DFT results

Calculations on a neutral Mg vacancy (site 1 of 2) in Mg2TiGeO6 in R3 (40-atom cell) with DFT-LDA yield a total spin moment per cell of 2 Bohr magnetons and a largest local magnetic moment (spin contribution) of 0.175 Bohr magnetons.
With GGA-PBE, we obtain for a nitrogen-on-oxygen substitution (N_O) (next to 2 Nb) in NbRuBa₂O₆ in P4/mmm (8.33% N) (remark: doubtful) a total spin moment per cell of 2.843 Bohr magnetons and a largest local magnetic moment (spin contribution) of 0.996 Bohr magnetons.